DFT results

With r2SCAN, we obtain for La3NiGa (C2/m, #12) a ħω_p (intraband, unscreened) of 2.19 eV, an unscreened plasma energy (minimum over polarisation directions) of 1.96 eV, an energy of the lowest plasmon mode of 11.72 eV, a LSPR quality factor −ε′/ε″ (λ = 633 nm) of 0.08, a solar absorptance at zero transmittance of 39 % and a light transmittance τv of a 10 nm layer of 19 %.